[RPBE] Zr2Co2Zn [Immm], (112) surface (remark: on (112), next to Co and Zr, at a higher saddle than the lowest, with the bond at 1.20 Å): E_TS for N2 dissociation in RPBE = 0.117 eV
[RPBE] eta2-CuAl(010) slab (remark: on (010), nearest to Al, at a higher saddle than the lowest, with the bond at 1.18 Å): E_TS for N2 dissociation in RPBE = 1.34 eV
[RPBE] WMoSi4 [P4/mmm], (110) surface (remark: on (110), next to W, at a higher saddle than the lowest, with the bond at 1.21 Å): E_TS for N2 dissociation in RPBE = 0.904 eV
[RPBE] Hf2ZnN [Cmcm], (150) surface (remark: on (150), nearest to Hf, at a higher saddle than the lowest, with the bond at 1.15 Å): E_TS for N2 dissociation in RPBE = -0.057 eV